Simulation summary

isolated system of one neutral copper atom and one neutral technetium atom, minimum-energy electronic state among those found by scalar-relativistic r2SCAN => energy of the next electron configuration found above the lowest (0.3 Å apart) 0.39 eV, energy of the next electron configuration found above the lowest (0.35 Å apart) 0.13 eV, energy of the next electron configuration found above the lowest (0.4 Å apart) 0.09 eV, energy of the next electron configuration found above the lowest (0.45 Å apart) 0.35 eV, energy of the next electron configuration found above the lowest (0.5 Å apart) 0.08 eV, energy of the next electron configuration found above the lowest (1.2 Å apart) 0.58 eV
a-SiCN:H (21 at.% H, Si46N32C26H28), reaction Si-C + H2O → Si-OH + H-C of one molecule with one Si-C bond, a single typical 1.9 Å bond between the attacked Si (bound to 2 N, 2 C) and the leaving C (bound to 2 H, 2 Si, angles to the bond 107°, 110°, 112°) by r2SCAN+rVV10 (remark: not checked against measurements; the glass is a bond-switching model; other bonds change too; this glass's gap and easiest reactions may be those of defects) => energy of the molecule beside the bond before it reacts (relative to the free gas and the empty glass) 0.85 eV
Co(CO)2(NO)(N2) → Co(CO)2(N2) + NO (gas phase) by B2GP-PLYP-D3(BJ)//ωB97X-D3(BJ) (remark: not checked against measurements; spin-contaminated) => bond dissociation energy at 0 K 1.88 eV
gaseous SiH3(SH)⁻, doublet, anion of: (sulfanyl)silane by ωB97X-D3(BJ) (remark: the ion is at best metastable) => Hirshfeld charge on the Si atom -0.11 e, least positive Hirshfeld charge on one lone H on the central Si -0.17 e, most positive Hirshfeld charge on one lone H on the central Si -0.13 e, Hirshfeld charge on the sulfanyl ligand -0.46 e, Hirshfeld spin population on the Si atom 0.58, lowest Hirshfeld spin population on one lone H on the central Si 0.01